Simulation summary

Calculations on an extra O atom in amorphous Ir45Ta55 (in one cell, at the most stable site, with nearby atoms Ta 2.10, Ta 2.12, Ta 2.12, Ta 2.29, Ta 2.34 Å away) with DFT (r2SCAN) (remark: a learned potential made the glass) yield an O vibrational frequency (frozen host, lowest of three modes) of 277 1/cm, a ν_2 of O (fixed host, ν_1 ≤ ν_2 ≤ ν_3) of 484 1/cm and an O vibrational frequency (frozen host, highest of three modes) of 526 1/cm.

With rev-vdW-DF2, we obtain for subsurface interstitial O under the Al-terminated γ-TiAl(110) surface (indices of the four-atom cell, 1.5 O atoms/nm², most stable site up to 2.15 Å deep) an O vibrational frequency (lowest of three modes, frozen lattice) of 352 1/cm, a ν_mid(O) (middle of 3 modes, fixed host) of 450 1/cm and an O vibrational frequency (highest of three modes, frozen lattice) of 486 1/cm.

Calculations on subsurface interstitial O under the Si-terminated MnP-type RhSi(011) surface (axes b < a < c, 1.3 O atoms/nm², most stable site up to 2.15 Å deep) with rev-vdW-DF2 yield an O vibrational frequency (lowest of three modes, frozen lattice) of 232 1/cm, a ν_mid(O) (middle of 3 modes, fixed host) of 618 1/cm and an O vibrational frequency (highest of three modes, frozen lattice) of 642 1/cm.

Calculations on one oxygen atom introduced into the amorphous Ru72B28 structure (in one cell, at the most stable site, with nearby atoms B 1.44, Ru 2.04, Ru 2.10, Ru 2.16, Ru 2.44 Å away) with DFT (r2SCAN) (remark: a learned potential made the glass) yield an O vibrational frequency (frozen host, lowest of three modes) of 352 1/cm, a ν_2 of O (fixed host, ν_1 ≤ ν_2 ≤ ν_3) of 469 1/cm and an O vibrational frequency (frozen host, highest of three modes) of 641 1/cm.

Calculations on the saddle point for O migration into the Si-terminated (110) surface of Mo3Si (θ_O = 1.5 atoms/nm², between the lowest energy minima in the depth ranges 0–2.15 Å and 2.15–4.3 Å) with rev-vdW-DF2 yield a wavenumber ν̃ of the lower of two localised O modes across the path in a static lattice of 581 1/cm and an O vib. freq. (fixed host, higher of 2 modes ⊥ to path) of 688 1/cm.

Calculations on oxygen interstitial in the subsurface region of θ-CuAl2(001) (Al-terminated) (1.4 O atoms/nm², lowest-energy site within 2.15 Å below the surface) with rev-vdW-DF2 yield an O vibrational frequency (lowest of three modes, frozen lattice) of 307 1/cm, a ν_mid(O) (middle of 3 modes, fixed host) of 414 1/cm and an O vibrational frequency (highest of three modes, frozen lattice) of 595 1/cm.

With rev-vdW-DF2, we obtain for the activated complex for oxygen diffusion into the (110) face of IrAl terminated by aluminum and iridium (O at 2.0 at./nm², between its strongest binding sites on the surface and within 2.15 Å below it) a wavenumber ν̃ of the lower of two localised O modes across the path in a static lattice of 203 1/cm and an O vib. freq. (fixed host, higher of 2 modes ⊥ to path) of 611 1/cm.

With DFT (r2SCAN), we obtain for an extra O atom in amorphous Ti35Si22N43 (in one cell, at the highest saddle of the easiest endless path, with nearby atoms Si 1.83, Ti 1.94, Ti 2.04, Ti 2.13 Å away) (remark: a learned potential made the glass; no mode is imaginary here, as the unstable one also moves the host) an O vibrational frequency (frozen host, lowest of three modes) of 421 1/cm, a ν_2 of O (fixed host, ν_1 ≤ ν_2 ≤ ν_3) of 479 1/cm and an O vibrational frequency (frozen host, highest of three modes) of 562 1/cm.

Calculations on the transition state for diffusion of O into the Si-terminated C54-TiSi2(111) surface (axes a < b < c, the most weakly bound atom of an adsorbed layer of 10.3 O atoms/nm² (7 per cell), with the others left on the surface, between its most stable site up to 2.15 Å deep and that 2.15 to 4.3 Å deep) with rev-vdW-DF2 (remark: the clean surface is partly reconstructed; rough, as the saddle is mainly a motion of other atoms) yield a wavenumber ν̃ of the lower of two localised O modes across the path in a static lattice of 405 1/cm and an O vib. freq. (fixed host, higher of 2 modes ⊥ to path) of 613 1/cm.

With rev-vdW-DF2, we obtain for the saddle point for O migration into the Si-terminated (011) surface of IrSi (axes b < a < c, 1.3 O atoms/nm², between its most stable site up to 2.15 Å deep and that 2.15 to 4.3 Å deep) a wavenumber ν̃ of the lower of two localised O modes across the path in a static lattice of 421 1/cm and an O vib. freq. (fixed host, higher of 2 modes ⊥ to path) of 589 1/cm.

With rev-vdW-DF2, we obtain for a subsurface O interstitial in NiAl(110) (Al/Ni termination) (1.4 O atoms/nm², lowest-energy site within 2.15 Å below the surface) an O vibrational frequency (lowest of three modes, frozen lattice) of 327 1/cm, a ν_mid(O) (middle of 3 modes, fixed host) of 463 1/cm and an O vibrational frequency (highest of three modes, frozen lattice) of 537 1/cm.

Calculations on subsurface O_i in Cu(111) (O in its lowest-energy position at 2.15–4.3 Å depth, 2.0 atoms nm⁻²) with rev-vdW-DF2 yield an O vibrational frequency (lowest of three modes, frozen lattice) of 378 1/cm, a ν_mid(O) (middle of 3 modes, fixed host) of 382 1/cm and an O vibrational frequency (highest of three modes, frozen lattice) of 398 1/cm.

Calculations on an extra O atom in amorphous Ta50C25N25 (in one cell, at the most stable site, with nearby atoms Ta 2.06, Ta 2.07, Ta 2.20, Ta 2.29 Å away) with DFT (r2SCAN) (remark: a learned potential made the glass) yield an O vibrational frequency (frozen host, lowest of three modes) of 414 1/cm, a ν_2 of O (fixed host, ν_1 ≤ ν_2 ≤ ν_3) of 487 1/cm and an O vibrational frequency (frozen host, highest of three modes) of 548 1/cm.

With rev-vdW-DF2, we obtain for the TS for inward diffusion of O at Ru(0001) (the most weakly bound atom of an adsorbed layer of 5.2 O atoms/nm² (3 per cell), with the others left on the surface, between its most stable site up to 2.15 Å deep and that 2.15 to 4.3 Å deep) a wavenumber ν̃ of the lower of two localised O modes across the path in a static lattice of 702 1/cm and an O vib. freq. (fixed host, higher of 2 modes ⊥ to path) of 734 1/cm.

With rev-vdW-DF2, we obtain for interstitial O in the subsurface of Al-terminated Al3Ti(110) (7 O adatoms per cell (10.0 nm⁻²), the most weakly bound one moved to its preferred subsurface site no deeper than 2.15 Å while the rest remain adsorbed) (remark: the layer reconstructs the surface, and other reconstructions may be lower; metastable, as a structure with another adatom moved lies lower) an O vibrational frequency (lowest of three modes, frozen lattice) of 255 1/cm, a ν_mid(O) (middle of 3 modes, fixed host) of 344 1/cm and an O vibrational frequency (highest of three modes, frozen lattice) of 524 1/cm.

Calculations on atomic O on the Ir(111) surface (1.7 O atoms/nm², most stable site) with rev-vdW-DF2 yield an O vibrational frequency (lowest of three modes, frozen lattice) of 342 1/cm, a ν_mid(O) (middle of 3 modes, fixed host) of 350 1/cm and an O vibrational frequency (highest of three modes, frozen lattice) of 486 1/cm.